formula & symmetry & system & theory & remark & result \\
\hline
Co3LiGa2 & P4/mmm & - & GGA-PBEsol & - & net magnetization 0.1 μB per atom \\
Cr & Im-3m & (311) face, 4.7 Å thick layer & r²SCAN & doubtful & net magnetization 0.5 μB per atom \\
Sc3As2S & P-3m1 & (10-10) face, 13.1 Å thick layer & HSE & doubtful: it includes the strain energy of another functional's geometry & surface energy σ 1.9 J/m2 \\
In3Ga3As2Sb4 & Pmm2 & B replacing Ga (B(Ga)) (site 1 of 3), 1 out of 6 & HSE & - & substitutional energy 2.0 eV \\
PdCuSn2 & P-3m1 & neutral antisite Cu on the Pd sublattice (Cu(Pd)), 36-atom host supercell & r²SCAN & - & mean outward relaxation of the nearest neighbours around the defect -0.027 Å; maximum atomic displacement in the host lattice 0.076 Å \\
MoTe2 & P-6m2 & - & LDA & - & electron effective mass 0.55 m0 \\
cubic perovskite SrSiO3 & - & Ba replacing Sr (Ba(Sr)), 1 out of 8 & r²SCAN & - & a-axis lattice constant 3.675 Å; mean dopant-site bond length (CN = 12) 2.643 Å; relative change in mean atomic volume 1.435 % \\
Y2Sc2CSn2 & I4/mmm & (001) face, 15.5 Å thick layer & HSE & doubtful: the run may have ended in a false, metastable or unconverged electronic or spin state & computed direct gap Eg,dir 0.288 eV \\
monoclinic WO3 & P21/c & In substituting for W (site 2 of 2), 1 in 8 & r²SCAN & doubtful: it includes the strain energy of another functional's geometry & substitutional energy 9.5 eV \\
AuSnInSe3 & Cmcm & - & GW (G0W0 from PBE) & - & computed band gap 0.7 eV \\
SrCaIr2Si2 & P4mm & - & OFR2 & - & electronic density of states near the Fermi level (within about 0.4 eV) 0.463 states/eV per atom \\
Zr6VGa2 & P-62m & (10-10) face, 13.0 Å thick layer & r²SCAN & - & computed band gap 0.0 eV \\
Rb2Cu2HfTe4 & C222 & Se replacing Te (Se(Te)), 1 out of 16 & GGA-PBEsol & - & substitutional energy -0.5 eV \\
CuInO3 & R3m & (11-20) surface, 5.1 Å film & HSE & - & computed band gap 1.4 eV \\
Mo3S3SeTe2 & Cm & - & HSE12s & - & computed direct gap Eg,dir 1.380 eV; hole effective mass mh* harmonically averaged over directions 0.941 m0 \\
CaSe2O5 & C2/c & (001) face, 8.0 Å thick layer & r2SCAN+D3(BJ) & - & conduction band minimum below the vacuum level 2.5 eV \\